According to RPBE, the (111) surface of CoPdPt2 (P4/mmm) (remark: on (111), next to Co, Pd and Pt) has a final-state energy EFS for O2 dissociation (adjacent fragments, RPBE) of -2.45 eV.